| Formula | Case | Theory | Remark | Thermochemical reaction threshold ΔE(0 K) [eV] |
|---|---|---|---|---|
| gas-phase ion-pair formation e⁻ + SeMe(OtBu) → Se(OtBu)⁻ + CH3⁺ + e⁻ | - | CCSD(T)//ωB97X-D3(BJ) | not checked against measurements | 10.49 |
| gas-phase dissociative ionization e⁻ + S(OtBu)2 → S(OtBu) + OtBu⁺ (rearranged) + 2 e⁻ | - | ωB97M-V//ωB97X-D3(BJ) | not checked against measurements | 8.62 |
| the gas-phase dissociative electron attachment e⁻ + Se(OH)(OtBu) → Se(OH)⁻ + OtBu | - | ωB97M-V//ωB97X-D3(BJ) | not checked against measurements | 0.76 |
| gas-phase dissociative electron attachment e⁻ + Pd(OH)(hfac) → Pd(OH) + hfac⁻ | hfac: hexafluoroacetylacetonato | B2GP-PLYP-D3(BJ)//ωB97X-D3(BJ) | not checked against measurements | -0.98 |
| gas-phase dissociative ionization e⁻ + BMe3(PMe3) → BMe3 + PMe3⁺ + 2 e⁻ | - | ωB97M-V//ωB97X-D3(BJ) | not checked against measurements | 8.46 |
| gas-phase ion-pair formation e⁻ + Cu(nacnac)(OH2) → Cu(OH2)⁻ (as loosely held pieces) + nacnac⁺ (rearranged) + e⁻ | nacnac: N,N'-dimethyl-2,4-pentanediiminato | ωB97M-V//ωB97X-D3(BJ) | not checked against measurements | 6.71 |
| gas-phase dissociative electron attachment e⁻ + GaMe2(NC4H8) → GaMe2⁻ + NC4H8 | ligand: pyrrolidino | CCSD(T)//ωB97X-D3(BJ) | not checked against measurements | 2.49 |
| gas-phase dissociative ionization e⁻ + In(NH2)(NHtBu)2 → In(NHtBu)2⁺ + NH2 + 2 e⁻ | - | PBE0-D3(BJ)//ωB97X-D3(BJ) | not checked against measurements | 8.81 |
| F⁻ + NbF$_{4}$(AsH$_{3}$)⁺ ion-pair channel of gas-phase NbF$_{5}$(AsH$_{3}$) under electron impact | - | CCSD(T)//ωB97X-D3(BJ) | not checked against measurements | 9.36 |
| gas-phase ion-pair formation e⁻ + Pt(OH)(dmap) → Pt(OH)⁻ + dmap⁺ (rearranged) + e⁻ | dmap: 1-dimethylamino-2-propoxo | r²SCAN-D4//ωB97X-D3(BJ) | not checked against measurements | 6.83 |
| gas-phase dissociative ionization e⁻ + SiCl3(hmds) → SiCl2(hmds)⁺ (rearranged) + Cl + 2 e⁻ | hmds: bis(trimethylsilyl)amido | B2GP-PLYP-D3(BJ)//ωB97X-D3(BJ) | not checked against measurements | 10.17 |
| the gas-phase dissociative electron attachment e⁻ + CuCp(OH) → CuCp⁻ + OH | - | CCSD(T)//ωB97X-D3(BJ) | not checked against measurements; a structure keeps a stray imaginary mode | 2.09 |
| the gas-phase dissociative electron attachment e⁻ + TeH(NEt2) → Te(NEt2) + H⁻ | - | r²SCAN-D4//ωB97X-D3(BJ) | not checked against measurements | 1.70 |
| gas-phase dissociative ionization e⁻ + Se(NH2)(NEt2) → Se(NH2) + NEt2⁺ (rearranged) + 2 e⁻ | - | r²SCAN-D4//ωB97X-D3(BJ) | not checked against measurements | 6.95 |
| gas-phase dissociative electron attachment e⁻ + Zr(GeH3)(NMe2)3 → Zr(NMe2)3⁻ + GeH3 | - | r²SCAN-D4//ωB97X-D3(BJ) | not checked against measurements | 2.73 |
| gas-phase ion-pair formation e⁻ + WCl5(NEt2) → WCl4(NEt2)⁺ + Cl⁻ + e⁻ | - | B2GP-PLYP-D3(BJ)//ωB97X-D3(BJ) | not checked against measurements | 6.32 |